Within r2SCAN-D4/SMD//B3LYP-D4, the aqueous-phase Ge–Ge cleavage reaction of GeH₂(GeH₃)-GeH₃ (a cluster model for Ge) with NH₃ (adduct-free direct alternative to the lowest reaction path identified, at 1 M etchant with 3 more explicit waters) (remark: this method missed its lab check; rough, as a constrained structure stands in for a saddle; ωB97M-V's barriers for Ge and SiGe are far above those from measured etch rates) is found to have a Gibbs energy barrier at 25 °C (largest rise from the reactants or any minimum reached first) of 149.6 kJ/mol.
the aqueous cleavage of the Si-O bond of Si(CH(CH3)2)(OH)2-OSiH3 (a cluster model of a low-k film or a silane's monolayer) by F⁻ (3 further explicit waters, etchant at 1 mol/L, associative path) was studied in LC-ωPBE-D3(BJ)/SMD//B3LYP-D4 (remark: this method missed its lab check), where its Gibbs energy barrier at 25 °C (largest rise from the reactants or any minimum reached first) equals 82.8 kJ/mol and its log10 of the Eyring rate per bond in s⁻¹ (25 °C, 1 mol/L of etchant) equals -1.7.
aqueous-phase Si–H scission by OH⁻ in the SiH₂(SiH₃)-H cluster model of Si (3 additional explicit water molecules, 1 M etchant, associative mechanism) was studied in DLPNO-CCSD(T)/CBS//B3LYP-D4 plus ωB97M-V/SMD solvation (remark: this method missed its lab check), where its Gibbs energy barrier at 25 °C (largest rise from the reactants or any minimum reached first) equals 73.8 kJ/mol and its log10 of the Eyring rate per bond in s⁻¹ (25 °C, 1 mol/L of etchant) equals -0.1.
Within r2SCAN-D4/SMD//B3LYP-D4, the aqueous cleavage of the Si-N bond of Si(NH2)2(OH)-NH2 (a cluster model of silicon nitride) by HF2⁻ (3 further explicit waters, etchant at 1 mol/L, an alternative to the lowest path found, associative path) (remark: this method missed its lab check; ωB97M-V's Si-N barriers are far below those from measured etch rates) is found to have a Gibbs energy barrier at 25 °C (largest rise from the reactants or any minimum reached first) of 27.8 kJ/mol.
Within r2SCAN-D4/SMD//B3LYP-D4, the aqueous oxidation of the Ge-Ge bond of GeH2(GeH3)-GeH3 (a cluster model of germanium) by H2O2 with HF (3 further explicit waters, etchant at 1 mol/L, its parts already together, one-step oxidation) (remark: this method missed its lab check; B3LYP-D4 and ωB97M-V disagree, so the saddle may be misplaced; ωB97M-V's barriers for Ge and SiGe are far above those from measured etch rates) is found to have a Gibbs energy barrier at 25 °C (largest rise from the reactants or any minimum reached first) of 107.5 kJ/mol and a log10 of the Eyring rate per bond in s⁻¹ (25 °C, 1 mol/L of preassociated etchant) of -6.0.
the aqueous cleavage of the Ge-Si bond of Ge(OSiH3)2(SiH3)-SiH3 (a cluster model of SiGe under its native oxide) by F⁻ (3 additional explicit water molecules, 1 M etchant, associative mechanism) was studied in PBE0-D3(BJ)/SMD//B3LYP-D4 (remark: this method missed its lab check; B3LYP-D4 and ωB97M-V disagree, so the saddle may be misplaced; ωB97M-V's barriers for Ge and SiGe are far above those from measured etch rates), where its Gibbs energy barrier at 25 °C (largest rise from the reactants or any minimum reached first) equals 141.0 kJ/mol and its log10 of the Eyring rate per bond in s⁻¹ (25 °C, 1 mol/L of etchant) equals -11.9.
Within LC-ωPBE-D3(BJ)/SMD//B3LYP-D4, the aqueous cleavage of the Si-N bond of Si(OH)2-NH in the ring Si(OH)2NH(SiH2NH)3 (a cluster model of silicon nitride) by acid hydrolysis with H3O⁺ (3 further explicit waters, etchant at 1 mol/L, associative path) (remark: this method missed its lab check; ωB97M-V's Si-N barriers are far below those from measured etch rates) is found to have a Gibbs energy barrier at 25 °C (largest rise from the reactants or any minimum reached first) of 41.9 kJ/mol and a log10 of the Eyring rate per bond in s⁻¹ (25 °C, 1 mol/L of etchant) of 5.5.
the aqueous cleavage of the Si-Si bond of SiF-Si under the dimer of a nine-atom cage cut from Si(100) and capped with H (a cluster model of silicon) by F⁻ (3 additional explicit water molecules, 1 M etchant, associative mechanism) was studied in r2SCAN-D4/SMD//B3LYP-D4 (remark: this method missed its lab check; rough, as its top isn't a saddle), where its Gibbs energy barrier at 25 °C (largest rise from the reactants or any minimum reached first) equals 65.0 kJ/mol and its log10 of the Eyring rate per bond in s⁻¹ (25 °C, 1 mol/L of etchant) equals 1.4.
Within ωB97M-V/C-PCM//B3LYP-D4, the aqueous cleavage of the Si-Si bond of Si(SiH3)2(OH)-SiH3 (a cluster model of silicon) by NH3 (3 further explicit waters, etchant at 1 mol/L, direct path with no adduct) (remark: this method missed its lab check) is found to have a Gibbs energy barrier at 25 °C (largest rise from the reactants or any minimum reached first) of 121.4 kJ/mol and a log10 of the Eyring rate per bond in s⁻¹ (25 °C, 1 mol/L of etchant) of -8.5.
Within r2SCAN-D4/SMD//B3LYP-D4, the aqueous cleavage of the Ge-Cl bond of Ge(OH)3-Cl by HF2⁻ (3 further explicit waters, etchant at 1 mol/L, associative path) (remark: this method missed its lab check) is found to have a Gibbs energy barrier at 25 °C (largest rise from the reactants or any minimum reached first) of 14.2 kJ/mol and a log10 of the Eyring rate per bond in s⁻¹ (25 °C, 1 mol/L of etchant) of 10.3.
Within r2SCAN-D4/SMD//B3LYP-D4, the aqueous cleavage of the Si-O bond of Si(CH3)2(CH2OC(O)(C(CH3)(=CH2)))-OCH2CH3 by OH⁻ (3 additional explicit water molecules, 1 M etchant, associative mechanism) (remark: this method missed its lab check) is found to have a Gibbs energy barrier at 25 °C (largest rise from the reactants or any minimum reached first) of 54.7 kJ/mol and a log10 of the Eyring rate per bond in s⁻¹ (25 °C, 1 mol/L of etchant) of 3.2.
aqueous-phase scission of the silicon–nitrogen bond in Si(OH)₃-NHCH₃ (a molecular model for SiCN) by the HF₂⁻ ion (3 additional explicit water molecules, 1 M etchant, associative mechanism) was studied in ωB97M-V/C-PCM//B3LYP-D4 (remark: this method missed its lab check; ωB97M-V's Si-N barriers are far below those from measured etch rates), where its Gibbs energy barrier at 25 °C (largest rise from the reactants or any minimum reached first) equals 28.6 kJ/mol and its log10 of the Eyring rate per bond in s⁻¹ (25 °C, 1 mol/L of etchant) equals 7.8.